LDA on r²SCAN+rVV10 geometries run on Sc_Al + Sc_Al defect pair at the 180° domain wall parallel to (10-10) in hexagonal wurtzite AlN, the zigzag inversion boundary IDB*, charge 0, defect at (0.333, 0.667, 0) and (-0.333, 0.333, 0.5) of the non-polar parent's cell, one defect per 93 Å² of wall, wall moving held flat (remark: not checked against measurements) finished: overall barrier to wall passage through the defect, lower-barrier direction = 3.094 eV, overall barrier to wall passage through the defect, higher-barrier direction = 3.096 eV, energy barrier for moving the defect-free domain wall over the same wall area = 2.976 eV